First-principles data

r2SCAN+rVV10 predicts that GaP(110) covered by zinc-blende BN(110) has a separation work of 0.382 J/m^2, a shortest distance across the interface of 1.84 Å and an interface dipole (ID) of 0.578 eV.

r2SCAN+rVV10 gives monolayer MgCl2 stacked on monolayer ZrNBr an interlayer binding energy of 10.8 meV/Å^2, a vdW gap width of 3.46 Å and an interfacial dipole shift of -0.0270 eV.

r2SCAN+rVV10 gives CdBr2(0001) [4H polytype] covered by MnIr(110) a shortest distance across the interface of 2.96 Å and an interface dipole (ID) of 0.774 eV.

r2SCAN+rVV10 with HSE06 band edges predicts that an Ir3Si(001)/Ta3I7(001) Schottky contact (remark: this method failed a lab check: a barrier's change between two metals on one substrate) has an n-type Schottky barrier of 0.411 eV and a p-type Schottky barrier of 0.832 eV.